Calculated properties

Calculations on an O atom (of a hydroxyl; neighbours Ga at 1.90 Å (which has 4 O), In at 2.12 Å (6 O); H at 1.004 Å; 1.0 Å from the defect) at interstitial H (charge -1; as a hydroxyl; nearest metals Ga at 2.5 Å, In at 2.5 Å, Ga at 2.6 Å, Ga at 3.0 Å and Ga at 3.0 Å) in a-In–Ga–Zn–O with cation ratio In:Ga:Zn = 2:3:1 with r2SCAN ΔSCF (remark: a learned potential made the glass; it may ionize in a larger cell; metals trap two of the electrons, and in HSE06 such forms are almost never as stable as charge +1; without the cell's charged background, about 0.2 eV higher per unit of positive charge) yield an O 1s BE shift vs. mean O BE of the defect-free film of 1.26 eV.

With rev-vdW-DF2, we obtain for the surface species SiI<sub>2</sub>N(C(CH<sub>3</sub>)(NCH<sub>3</sub>))(CH<sub>3</sub>) on Si-terminated CoSi<sub>2</sub>(111) (remark: this method missed its lab check) a formation energy referenced to gas-phase CH<sub>4</sub>, NH<sub>3</sub>, SiH<sub>4</sub>, HI and H<sub>2</sub> of 0.26 eV.

With r2SCAN ΔSCF on r2SCAN+rVV10 geometries, we obtain for an Al atom (in CH3Al; bonded to C, and to 3 Ru of the surface) of reacted AlHMe2 (split into CH4Al (on Ru) and CH3 (on Ru)) on bare Ru(0001) (coverage 0.99 per nm²) (remark: not checked against measurements; other products may be lower) a core-level Al 2p3/2 binding-energy shift (relative to Al bonded to H and 2 C in gaseous AlHMe2, after adding the adsorbate-free surface's work function) of -2.55 eV, an initial-state part of the Al 2p3/2 shift (relative to Al bonded to H and 2 C in gaseous AlHMe2, after adding the adsorbate-free surface's work function) of 0.98 eV and a final-state (screening) part of the Al 2p3/2 shift (relative to Al bonded to H and 2 C in gaseous AlHMe2, after adding the adsorbate-free surface's work function) of -3.53 eV.

With r2SCAN meta-GGA, we obtain for F at the Σ13 (431)[-111] symmetric tilt grain boundary in bcc Mo (one solute atom per 1.01 nm²) (remark: not checked against measurements) a surface binding energy of the solute relative to a substitutional site in bulk Mo, negative for binding, for the site inherited from the cleaved boundary of -5.34 eV.

Calculations on a surface O atom (bonded to 3 In; 0.4 Å below the surface's top heavy atom; one of 3 alike) of adsorbate-free In<sub>2</sub>O<sub>3</sub>(111) in the bixbyite structure with r2SCAN on r2SCAN+rVV10 geometries yield a ground-state partial charge on O from Bader analysis of -1.24 e and a Bader atomic charge q(O) in the core-hole final state, hole charge counted of -0.79 e.

With transition-state theory on ωB97M-V//r2SCAN+rVV10, we obtain for MoO2Cl2 adsorbed on a full inhibitor layer of butyltrihydroxysilane (bound by Si(nBu)(OH)3 + H* → SiC4H11O2* + H2O; 2.8 per nm²), less one molecule per cell, on amorphous SiO<sub>2</sub> surface bearing 4.1 OH groups per nm² (1.45 nm² cell) (remark: not checked against measurements; one patch of a glass that a learned potential made; the slab has a lower form; with estimated vibrations) a k<sub>B</sub> T² d ln k<sub>des</sub>/dT for molecular desorption at 400 °C of 1.07 eV, a 250 °C rate constant for desorption as the intact molecule, as log10(k/s⁻¹) of 8.2, a 400 °C rate constant for desorption as the intact molecule, as log10(k/s⁻¹) of 10.5 and a 550 °C rate constant for desorption as the intact molecule, as log10(k/s⁻¹) of 11.9.

With optB88-vdW//r2SCAN+rVV10, we obtain for the reaction MoOF4 → MoOF3* + F* at a full inhibitor layer of acetylacetone (enol) (bound by Hacac + OH* → C5H7O2* + H2O; 3.6 per nm²), less one molecule per cell, on amorphous Al2O3 with 7.2 OH per nm² (1.11 nm² cell) (remark: not checked against measurements; from a constrained structure, not a true saddle; one patch of a glass that a learned potential made; the slab has a lower form; the true top may be higher) an apparent barrier (transition state vs. separated reactants) of -0.93 eV, an activation barrier from the adsorbed state of 0.30 eV and a transition-state energy difference between the inhibited and uninhibited surfaces (inhibited − uninhibited, each at its best site) of -0.39 eV.

With r2SCAN ΔSCF on r2SCAN+rVV10 geometries, we obtain for a Cl atom (bonded to Mo; accepting an H bond from O; one of 3 alike) of intact adsorbed MoCl5 on TiN(111) covered by 2/3 ML O + 1/3 ML OH, both on the N sites that continue the bulk lattice (coverage 1.08 per nm²) (remark: its lab check passed, but had no case like this; an idealized termination; may be in another magnetic state; a bond of the surface opens) a Cl 2p3/2 core-level binding energy relative to E<sub>F</sub> (calibrated against one experimental peak) of 197.59 eV.

With optB86b-vdW, we obtain for 2L WSe<sub>2</sub> (R-type, midpoint of the AbA BcB → AbA CaC path) (under a vertical pressure of 0.5 GPa, sites lettered from the bottom, anions in capitals) (remark: not checked against measurements; sensitive to the choice of valence shells) a stacking energy (enthalpy) relative to AbA BcB of 19.16 meV per unit cell and an interlayer distance between facing atomic planes of 3.244 angstrom.

Calculations on a substitutional gallium impurity on a host site 0.7 Å below the stepped (211) face of iridium with BEEF-vdW on rescaled rev-vdW-DF2 geometries (remark: the same calculation in rev-vdW-DF2 missed its lab check on pure metals) yield a ΔE<sub>sub</sub> (Ga from GaH<sub>3</sub>(g) − 3/2 H<sub>2</sub>(g), Ir to Ir(s)) of -2.75 eV and an impurity segregation energy, E(this site) − E(same site type 4.6 Å deep) of -1.19 eV.

With one-shot HSE06 on r2SCAN+rVV10 orbitals and geometries, we obtain for a free-standing ZrO<sub>2</sub> slab (parent phase: polar orthorhombic Pca21, orientation: (100), cation layers: 6) (polar axis c, with 1 HF taken up on each face per 26 Å² cell) (remark: this method missed its lab check; sensitive to the arrangement of H; the k-mesh can miss a band edge) an ionization energy from the bulk VBM averaged over both surfaces of 8.74 eV.

With HSE06-D3(BJ)//r2SCAN+rVV10 with a CCSD(T) cluster correction, we obtain for the etch step (*Si)2SiCl2 + HF(g) → (*Si)SiCl2F + *SiH (HF breaking the Si-Si back bond; once the site has reacted with 1 Cl2) on (2×1)-reconstructed Si(100) surface with each dimer atom capped by a single Cl (1.18 nm² cell) (remark: not checked against measurements; includes the strain of a crowded layer) a pre-reaction adsorption energy (negative = favorable) of -0.13 eV and a relative energy of the product (separated reactants = 0) of -1.79 eV.

With PBE0-D3(BJ)//ωB97X-D3(BJ), we obtain for the gas-phase dissociative ionization e⁻ + Zn(Me-amd) → Zn⁺ + Me-amd + 2 e⁻ (Me-amd: N,N'-dimethylacetamidinato) (remark: not checked against measurements) a 0 K thermochemical limit for the reaction of 10.46 eV.

Calculations on aluminum diffusion via vacancies in copper [Fm-3m] (on Cu's site, paired with a vacancy of Cu) with RPBE on r2SCAN geometries (remark: not checked against measurements) yield a migration energy for three-dimensional diffusion of 0.65 eV, a highest transition-state energy among the impurity hops, referenced to the ground-state impurity–vacancy complex of 0.57 eV and a vacancy–solute binding energy, positive for attraction of 0.04 eV.

With HSE06 at r2SCAN's lattice, we obtain for a missing silicon atom neighboring a hydrogen interstitial in 4H-carborundum (4H polytype, charge -1, C3v symmetry) (remark: the ground state's spin is unsure) a bond length r(H–C) in the defect centre of 1.096 angstrom.

Calculations on an O atom (neighbours Ga at 1.88 Å (which has 4 O), Ga at 1.89 Å (4 O), Ga at 1.90 Å (3 O); 3.1 Å from the defect) at an O vacancy (charge +1; the missing O was bonded to 2 In, 1 Ga and 1 Zn; nearest metals Ga at 1.8 Å, In at 2.2 Å, In at 2.6 Å, Zn at 2.7 Å and Ga at 3.7 Å) in a-In–Ga–Zn–O with cation ratio In:Ga:Zn = 3:1:2 with LAK on r2SCAN geometries (remark: a learned potential made the glass; it may ionize in a larger cell; this form is never the stable one in HSE06) yield an integrated s spin density within the atom's PAW sphere of 0.007 electrons and a n<sub>p</sub>↑ − n<sub>p</sub>↓ within the atomic PAW sphere of 0.051 electrons.

Calculations on r-TiAl<sub>2</sub> (r2SCAN structure) with HSE06 + Boltzmann transport with a constant mean free path (remark: the same calculation in r2SCAN missed its lab check; so anisotropic that a polycrystal's value can lie far from the mean) yield an ordinary low-field Hall coefficient R<sub>H</sub> for B ∥ a at 295 K (negative for electrons) of -0.855 ×10⁻¹⁰ m³/C, an ordinary Hall resistivity per unit field ρ<sub>H</sub>/B at 295 K for weak B along c (negative for electron-like conduction) of -1.57 ×10⁻¹⁰ m³/C and an ordinary ⟨R<sub>H</sub>⟩ (295 K, B → 0, orientation average) of -1.09 ×10⁻¹⁰ m³/C.

With RPBE//rev-vdW-DF2, we obtain for *Mo(NH<sub>2</sub>)Cl<sub>2</sub> → *MoCl<sub>2</sub> + *NH<sub>2</sub> on β-Mo<sub>2</sub>N(001) (Mo/N-terminated) a reaction barrier measured from the adsorbed reactant of 0.68 eV.

With ωB97M-V/SMD//B3LYP-D4, we obtain for the Ga-O bond-breaking step in the wet etch of Ga(OH)<sub>2</sub>(H<sub>2</sub>O)-OSi(OH)<sub>3</sub> (cluster model of Ga silicate) by aqueous HF with H<sub>3</sub>O⁺ (3 further explicit waters, etchant at 1 mol/L, its parts already together, a path on which the metal first binds the new group) (remark: this method missed its lab check; the metal has fewer neighbors than in many solids, so may react far more easily than its film; the metal may hold too few waters; ωB97M-V's barriers on metals are below measured ones; forms with a further bridge, which can be much lower, were left out) a gas-phase electronic energy term in the Gibbs free energy barrier ΔG‡ at 25 °C of 95.5 kJ mol⁻¹, a solvation contribution to the Gibbs free energy of activation (implicit solvent, 25 °C) of -43.3 kJ mol⁻¹, a ΔZPE‡ at 25 °C of -12.6 kJ mol⁻¹, a thermal enthalpy correction to ΔG‡ (excluding ZPE) at 25 °C of -1.1 kJ mol⁻¹ and a −TΔS‡ at 25 °C of 1.2 kJ mol⁻¹.

Calculations on the reaction O-H* + Hf(MeCp)2Me(OMe) → O-Hf(MeCp)2(OMe)* + CH4 (Hf(MeCp)2Me(OMe) = methoxo(methyl)bis(methylcyclopentadienyl)hafnium) at a full inhibitor layer of (dimethylamino)trimethylsilane (bound by SiMe3(NMe2) + H* → SiC3H9* + C2H7N; 2.5 per nm²), less one molecule per cell, on amorphous HfO<sub>2</sub> surface bearing 6.7 OH groups per nm² (1.19 nm² cell) with r2SCAN+rVV10 (remark: not checked against measurements; a spectator ligand has slipped on or left its metal; an unconfirmed saddle; one patch of a glass that a learned potential made) yield an apparent barrier (transition state vs. separated reactants) of 0.43 eV, an activation barrier from the adsorbed state of 1.56 eV and a transition-state energy difference between the inhibited and uninhibited surfaces (inhibited − uninhibited, each at its best site) of 1.05 eV.

With LAK on r2SCAN geometries, we obtain for an O atom (bonded to 3 In; 3.46 Å from the defect) at an O vacancy (charge +2; the missing O was bonded to 3 In and 1 Zn; nearest metals In at 2.4 Å, In at 2.4 Å, In at 2.5 Å, Zn at 2.5 Å and Zn at 3.2 Å) in a-In–Ga–Zn–O with cation ratio In:Ga:Zn = 4:1:1 (remark: such values missed their lab check; a learned potential made the glass) an electric quadrupole coupling constant C_Q of the O-17 nucleus of 6.11 MHz.

With LAK on r2SCAN geometries, we obtain for an O atom (bonded to 4 Zn; 2.94 Å from the defect) at interstitial H (charge -1; as a hydroxyl; nearest metals Ga at 2.4 Å, Zn at 2.5 Å, Zn at 2.6 Å, Ga at 2.8 Å and Ga at 3.0 Å) in a-In–Ga–Zn–O with cation ratio In:Ga:Zn = 1:1:4 (remark: such values missed their lab check; a learned potential made the glass; it may ionize in a larger cell; metals trap two of the electrons, and in HSE06 such forms are almost never as stable as charge +1) an electric quadrupole coupling constant C_Q of the O-17 nucleus of -2.44 MHz.

Calculations on the reaction Rh(acac)3(g) + 7/2 CH3CH(CH3)OH(g) → Rh(s) + Hacac(g) + 7/2 CH3C(CH3)O(g) + 4 CH3CHO(g) + C2H4(g) (Hacac: acetylacetone (enol), acac: acetylacetonate) with r2SCAN+rVV10//rev-vdW-DF2 (remark: this method missed its lab check, putting depositions too far uphill) yield a reaction energy from total electronic energies of 4.48 eV, a Δ<sub>r</sub>G at 200 °C, p<sub>i</sub> = 1 bar for every gas of -0.71 eV, a Δ<sub>r</sub>G at 300 °C, p<sub>i</sub> = 1 bar for every gas of -1.65 eV and a Δ<sub>r</sub>G at 400 °C, p<sub>i</sub> = 1 bar for every gas of -2.59 eV.

Calculations on a Ru atom (in C5H5Ru; bonded to 5 C, and to 2 N of the surface) of the adsorbed product of the step N-H* + RuCp2 → N-Ru(C5H5)* + CpH on β-Si<sub>3</sub>N<sub>4</sub>(0001) (6.0 NH<sub>2</sub>/nm², 6.0 NH/nm²) (coverage 0.67 per nm²) with r2SCAN+rVV10 (remark: the product may have lower forms) yield a smallest bond length d(Ru–C) of 2.09 angstrom, a longest Ru-C bond distance of 2.22 angstrom, a closest Ru–N contact distance to the surface of 1.94 angstrom, a maximum Ru–N bond distance to the substrate of 2.50 angstrom and a z coordinate relative to the highest non-hydrogen atom of the slab without adsorbate of 1.3 angstrom.

Calculations on a Ga atom (bonded to 4 O; 2.62 Å from the defect) at interstitial H (charge -1; as a hydroxyl; nearest metals Zn at 2.4 Å, Zn at 2.4 Å, Ga at 2.6 Å, In at 2.9 Å and In at 3.5 Å) in low-density non-crystalline InGaZnO<sub>4</sub> (mass density 5.24 g/cm³) with LAK on r2SCAN geometries (remark: such values missed their lab check; a learned potential made the glass; it may ionize in a larger cell; metals trap two of the electrons, and in HSE06 such forms are almost never as stable as charge +1) yield a ⁷¹Ga C_Q of 11.3 MHz.

Calculations on tetragonal (P42/nmc) ZrO2 with Ce on 12.5% of the cation sites (clamped to the polar phase's (111) plane at -2% biaxial strain, in its own lowest orientation, one quasi-random Zr28Ce4O64 cell) with r2SCAN+rVV10 yield a Ce effective coordination number of 7.5, an average bond length of Ce of 2.290 angstrom, a Zr effective coordination number of 6.7, an average bond length of Zr of 2.155 angstrom, an O effective coordination number of 3.4 and an average bond length of O of 2.169 angstrom.

Calculations on wurtzite GaN with 45.8% Sc on the cation sublattice (stress-free, one quasi-random Ga26Sc22N48 cell) with r2SCAN+rVV10 (remark: not checked against measurements) yield an ε<sub>⊥</sub>^S (static, E ⊥ c) of 10.96 and a κ<sub>33</sub> (static, fixed strain) of 14.37.

Calculations on *SiI<sub>3</sub>N(CH<sub>3</sub>)<sub>2</sub> → *N(CH<sub>3</sub>)<sub>2</sub> + *SiI<sub>3</sub> on the Si-terminated (110) facet of Mo<sub>3</sub>Si with harmonic transition-state theory on r2SCAN+rVV10//rev-vdW-DF2 (remark: the same calculation in rev-vdW-DF2 missed its lab check on barriers) yield a log10(k<sub>rev</sub>/s⁻¹) at 300 °C, per site at unit coverages of -1.3 and a reactive sticking coefficient at 300 °C (log10) of 0.0.

Calculations on the reaction Ni(iPr-amd)2* + H* → Ni(iPr-amd)* + HiPr-amd* on Al/Ni-terminated NiAl(110) (HiPr-amd: N,N'-diisopropylacetamidine, iPr-amd: N,N'-diisopropylacetamidinate) with harmonic transition-state theory on optB88-vdW//rev-vdW-DF2 (remark: the same calculation in rev-vdW-DF2 missed its lab check on barriers; the saddle is only one stage's, and another may be higher; DFT didn't follow the whole path) yield a log10(k<sub>f</sub>/s⁻¹) at 200 °C, per site at unit coverages of 7.1, a log10(k<sub>f</sub>/s⁻¹) at 300 °C, per site at unit coverages of 8.1, a log10(k<sub>f</sub>/s⁻¹) at 400 °C, per site at unit coverages of 8.8 and a log10(k<sub>rev</sub>/s⁻¹) at 300 °C, per site at unit coverages of -2.8.

With a collision-limit estimate on PBE0-D3(BJ) with Lindemann falloff, we obtain for the gas-phase reaction Hf(N(CH3)2)4 → Hf(N(CH3)2)3 + N(CH3)2 (remark: not checked against measurements) a lg(k<sub>upper</sub> / s⁻¹) at 300 °C, 100 Pa of N<sub>2</sub> of -14.4.

With binary-encounter-Bethe (BEB) theory on Hartree-Fock orbitals with an ωB97M-V threshold, we obtain for gaseous AlCl(NH3) (name: amminechloroaluminium) (remark: not checked against measurements) an electron-impact total ionization cross section (TICS) at 50 eV of 10.0 Å², an electron-impact total ionization cross section (TICS) at 70 eV of 10.1 Å², an electron-impact total ionization cross section (TICS) at 100 eV of 9.37 Å², an electron-impact total ionization cross section (TICS) at 200 eV of 7.01 Å², an electron-impact total ionization cross section (TICS) at 500 eV of 3.95 Å² and an electron-impact total ionization cross section (TICS) at 1000 eV of 2.35 Å².

Calculations on CH<sub>3</sub>N* -> CH<sub>2</sub>N* + H* on γ-TiAl(110) with Al termination with RPBE//rev-vdW-DF2 (remark: not checked against measurements) yield a reaction energy with each species adsorbed separately of -0.07 eV.